{"compound": "ordered In0.875Ga0.125As0.625Sb0.375", "space_group": "No. 6", "system": "neutral Va_As (site 5 of 5), 32 atoms per supercell", "method": "r2SCAN+SOC", "calculated occupied-unoccupied gap [eV]": 0.000}
{"compound": "(11-20) RuNi surface", "space_group": "No. 156", "system": "5.3 Å slab", "method": "DFT-PBEsol", "surface energy [J/m2]": 3.13}
{"compound": "(010) Na3BiO4 surface", "space_group": "No. 13", "system": "13.4 Å slab", "method": "DFT-r2SCAN", "surface energy [J/m2]": 0.71}
{"compound": "TiTa2Nb5C4", "space_group": "No. 156", "system": "Sc_Ti, 1/4 substitution", "method": "r2SCAN+rVV10", "remark": "doubtful: it includes the strain energy of another functional's geometry", "substitution energy E_sub [eV]": 0.75}
{"compound": "MgRh2Ni", "space_group": "I-4m2", "method": "DFT-HSE06", "calculated band-gap energy [eV]": 0.00}
{"compound": "Ba2PdAg3Sb4", "space_group": "No. 115", "system": "Pb_Ag (4-fold site), 1/12 substitution", "method": "r2SCAN+SOC", "remark": "doubtful: it includes the strain energy of another functional's geometry", "substitution energy E_sub [eV]": 0.84}
{"compound": "(110) BaSn2O3 surface", "space_group": "No. 15", "system": "5.0 Å slab", "method": "HISS+SOC", "remark": "doubtful: it includes the strain energy of another functional's geometry", "surface energy [J/m2]": 0.21}
{"compound": "(11-20) RbLi2SbBr6 surface", "space_group": "No. 148", "system": "10.3 Å slab", "method": "HISS+SOC", "calculated band-gap energy [eV]": 3.67}
{"compound": "Y4Pd3Cu", "space_group": "Pmm2", "method": "DFT-r2SCAN", "a-axis length [Å]": 3.765, "b-axis length [Å]": 4.512, "c-axis length [Å]": 10.45}
{"compound": "(010) CdSnAsSb surface", "space_group": "No. 9", "system": "4.5 Å slab", "method": "DFT-r2SCAN", "conduction band minimum below the vacuum level [eV]": 4.18}
{"compound": "BaPdP", "space_group": "No. 187", "system": "neutral Va_P, 24 atoms per supercell", "method": "WC", "remark": "doubtful", "density of states within about 0.4 eV of the Fermi energy [states/eV per atom]": 0.444}
{"compound": "(10-10) Rb2Sb2Al2O7 surface", "space_group": "No. 164", "system": "14.8 Å slab", "method": "HSEsol", "calculated direct band gap [eV]": 0.751}
{"compound": "Ta5Nb3C8", "space_group": "R-3m", "method": "BEEF-vdW", "remark": "doubtful: it includes the strain energy of another functional's geometry", "E_form [eV/atom]": -0.62}
{"compound": "(0001) Au surface", "space_group": "No. 166", "system": "14.3 Å slab", "method": "DFT-PBEsol", "work function [eV]": 5.30, "experimental value": "Au (phase not stated): work function = 5.1 eV (measured in UHV)"}
{"compound": "Ca3Ga2Ge2", "space_group": "Immm", "system": "neutral Ge vacancy, 35-atom cell", "method": "r2SCAN+SOC", "density of states within about 0.4 eV of the Fermi energy [states/eV per atom]": 0.324}
{"compound": "Pd3V2S8", "space_group": "No. 164", "system": "2D sheet, 3-layer-thick film", "method": "HSE06+D3", "calculated direct band gap [eV]": 2.396}
{"compound": "(100) Ta2NbAl2 surface", "space_group": "No. 127", "system": "13.9 Å slab", "method": "DFT-r2SCAN", "mean NN distance [Å]": 2.606, "film thickness t from the outermost nuclear positions [Å]": 12.65, "minimum nearest-neighbour distance [Å]": 2.496}
{"compound": "(10-11) Li2CeN2 surface", "space_group": "No. 164", "system": "10.7 Å slab", "method": "DFT-HSE06", "conduction band minimum below the vacuum level [eV]": 1.22}
{"compound": "ordered Ba0.5Ca0.5SnO3", "space_group": "No. 31", "system": "neutral Va_Sn, 40 atoms per supercell", "method": "optB88-vdW", "total magnetic moment per cell [μB]": 4, "highest spin moment of any atom [μB]": 0.599}
{"compound": "Ti3Mn5", "space_group": "No. 229", "method": "optB88-vdW", "remark": "doubtful: it includes the strain energy of another functional's geometry", "E_form [eV/atom]": -0.23}
{"compound": "YFe2CoC", "space_group": "P4/mmm", "method": "DFT-r2SCAN", "remark": "doubtful", "atomic volume [Å^3/atom]": 12.8}
{"compound": "ZrPd6Zn", "space_group": "No. 123", "system": "neutral Va_Zr, pure-element reservoirs, 32-atom supercell", "method": "DFT-r2SCAN", "formation enthalpy [eV]": 5.13}
{"compound": "(100) HfTaNb surface", "space_group": "No. 107", "system": "6.7 Å slab", "method": "DFT-HSE06", "density of states within about 0.2 eV of the Fermi energy [states/eV per atom]": 0.909}
{"compound": "ScTe2", "space_group": "No. 12", "system": "In_Sc, 1/10 substitution", "method": "DFT-PBEsol", "substitution energy E_sub [eV]": 3.17}
{"compound": "PbGe4O9", "space_group": "No. 5", "system": "neutral Va_O (site 5 of 5), 28 atoms per supercell", "method": "DFT-HSE06", "calculated largest gap near EF [eV]": 3.636, "calculated occupied-unoccupied gap [eV]": 3.636}
{"compound": "Ca6SnSiNF", "space_group": "F-43m", "method": "DFT-HSE06", "median optical transition energy [eV]": 3.046}
{"compound": "Sc2Rh3Ga", "space_group": "P-3m1", "method": "DFT-HSE06", "density of states within about 0.4 eV of the Fermi energy [states/eV per atom]": 0.186}
{"compound": "HfVSi2O7", "space_group": "C2", "system": "Se substituting for O (site 1 of 4), 1 in 21", "method": "PBEsol+DMFT", "max. long-lived d moment (PM state) [μB]": 2.945, "highest instantaneous on-site magnetic moment of the d electrons [μB]": 3.007}
{"compound": "SrAg2SiTe4", "space_group": "No. 23", "system": "In_Si, 1/4 substitution", "method": "DFT-r2SCAN", "substitution energy E_sub [eV]": -0.61}
{"compound": "Sr4N2HBr", "space_group": "R-3m", "system": "O substituting for N, 1 in 8", "method": "r2SCAN+D4", "remark": "doubtful: the moment doesn't fit the electron count, so bands are partly filled on this k-mesh", "total magnetic moment per cell [μB]": 0.588, "highest spin moment of any atom [μB]": 0.022}
{"compound": "HfIr4Al3", "space_group": "No. 123", "system": "neutral Va_Hf, pure-element reservoirs, 32-atom supercell", "method": "r2SCAN+SOC", "remark": "doubtful: it includes the strain energy of another functional's geometry", "formation enthalpy [eV]": 3.75}
{"compound": "InGa3Al4As8", "space_group": "Pm", "system": "neutral In vacancy, 64-atom cell, from the pure elements", "method": "DFT-PBEsol", "remark": "doubtful", "formation enthalpy [eV]": 2.78}